First-principles data

monoclinic hafnia, complex formed by substitutional sulfur on the oxygen site and substitutional niobium on the hafnium site, spin-1 defect with charge -1, at the oxygen site surrounded by 3 hafnium atoms at an average of 2.08 Å, symmetry close to C1 by DFT-HSE06 => total hafnium spin population 0.12 electrons, total niobium spin population 1.44 electrons, total oxygen spin population 0.39 electrons, total sulfur spin population 0.05 electrons